Y2MnFe3Ge4 in C222 | v2-sregTM | DOS near EF (about ±0.4 eV) 0.708 states/eV per atom | spin polarization near the Fermi level -34.44 % | largest atomic spin magnetic moment 2.337 Bohr magnetons
NiSe in R-3m | optB86b-vdW | calculated band gap Eg 0.0 eV
MnIr3 in Pm-3m | GGA-PBEsol | magnetization M 0.5 μB per atom
HfSnSe2Te2 in C2/m | r²SCAN-L (remark: doubtful: it relaxed to a cell whose proportions differ from the given one's by over 8%) | DOS near EF (about ±0.2 eV) 0.303 states/eV per atom
BaEu2NiO5 in Immm, (100) facet, 5.7 Å thick film | MACE-MPA-0 (machine-learned potential) | surface energy γ 1.2 J m-2
Ta2NbW3Mo6 in Immm, (001) facet, 20.1 Å thick film | r²SCAN | DOS near EF (about ±0.2 eV) 0.555 states/eV per atom
Fe2Ir5Rh5 in P-1 | DFT-LDA (remark: not the ground state) | DOS near EF (about ±0.4 eV) 1.165 states/eV per atom | spin polarization near the Fermi level 4.12 % | largest atomic spin magnetic moment 2.234 Bohr magnetons
La2PtSi2 in C2/m, (010) facet, 6.4 Å thick film | HSE | DOS near EF (about ±0.2 eV) 0.580 states/eV per atom
rubidium ozonide in P2_1/c | HSE (remark: doubtful: it includes the strain energy of another functional's geometry) | ΔEf -0.4 eV atom⁻¹
ordered TiBr0.5I2.5 in Amm2, tellurium on the iodine site (Te(I)) (site 3 of 3), sublattice concentration 1/20 | HLE17 (remark: doubtful: differences from other cells or methods may come from unequal k-meshes, smearings or other settings) | net spin magnetization integrated over the cell 7 Bohr magnetons | largest atomic spin magnetic moment 1.044 Bohr magnetons
CsCl2 in I4/mmm, neutral hydrogen interstitial (H(i)), 30-atom supercell | B1WC | calculated largest spacing between adjacent energy levels near the Fermi level 3.477 eV | calculated HOMO-LUMO energy gap ΔEHL 3.477 eV | net spin magnetization integrated over the cell 1 Bohr magnetons
Ti3Nb2VN6 in Pmm2 | r²SCAN | DOS near EF (about ±0.4 eV) 0.488 states/eV per atom
stannite Cu2HgSiTe4 in I-42m, bismuth on the mercury site (Bi(Hg)), sublattice concentration 1/5 | PBE0 (remark: doubtful) | calculated largest spacing between adjacent energy levels near the Fermi level 1.247 eV
Ta5Mo2 in I4/mmm, (100) facet, 4.8 Å thick film | PET-OMAD-S (machine-learned potential) | surface energy γ 3.1 J m-2
BaHf4S8 in R-3m, neutral vacant hafnium site (Va(Hf)) (site 2 of 2), pure-element reservoirs, 26-atom supercell | r²SCAN+SOC (remark: doubtful: it includes the strain energy of another functional's geometry) | E_f 5.6 eV
PuO2 in Fm-3m, Cl substituting for O, 1 in 16 | PBEsol+U (remark: doubtful) | DOS near EF (about ±0.4 eV) 0.797 states/eV per atom | spin polarization near the Fermi level 100 %
ScAgZrSe4 in Imma, neutral vacant zirconium site (Va(Zr)), pure-element reservoirs, 28-atom supercell | vdW-DF-cx (remark: doubtful: it includes the strain energy of another functional's geometry) | E_f 6.7 eV
K3OBr in P4/mbm, (100) surface, 7.3 Å film | SevenNet-0 (machine-learned potential) | surface energy γ 0.2 J m-2
Ti5Ni3 in P4/mmm | r²SCAN+rVV10 | average volume per atom 14 Å³/atom
Cs2SrCdCl6 in Fm-3m, neutral vacant chlorine site (Va(Cl)), 30-atom supercell | r²SCAN | average outward relaxation of the first-neighbor shell around the defect -0.263 Å | maximum host-atom displacement 0.624 Å
In2SnBi2 in C2/m, cadmium on the indium site (Cd(In)) (2-fold site), sublattice concentration 1/12 | GGA-PBEsol | lattice parameter along the a axis 9.467 Å | b-axis length 5.592 Å | c-axis length 11.42 Å | doped-site bond distance d_avg, averaged over the 2 nearest neighbours 3.007 Å | volume change per atom -0.458 %
Sc3RhPd2Ga3 in P-62m | GGA-PBEsol | DOS near EF (about ±0.4 eV) 0.626 states/eV per atom
Fe3Al4 in C2/m, tin on the aluminum site (Sn(Al)) (10-fold site), 4.17% Sn substitution | r²SCAN | DOS near EF (about ±0.4 eV) 0.403 states/eV per atom | spin polarization near the Fermi level -33.34 % | net spin magnetization integrated over the cell 34.65 Bohr magnetons | largest atomic spin magnetic moment 2.316 Bohr magnetons
CoPd2Ni5 in Immm, (001) facet, 22.5 Å thick film | GGA-PBEsol | electron work function 4.8 eV